crystal  space group  theory  orientationally averaged coefficient of linear thermal expansion α at 300 K from a machine-learned interatomic potential [ppm/°C]  mean linear thermal expansion coefficient from 300 to 1000 K predicted by a machine-learning potential [ppm/°C]  average Grüneisen parameter at 300 K from a machine-learning potential  thermal pressure coefficient αK_T at 300 K (MLIP) [MPa/K]  a-axis CTE at 300 K (MLIP) [ppm/°C]  MLIP-predicted axial thermal expansion coefficient αb at 300 K [ppm/°C]
LaRhAlSi2  I4mm  PET-OMat, quasi-harmonic to first order, on a structure that the potential relaxed and DFT didn't  12.1  12.9  1.84  3.66  10.3  10.3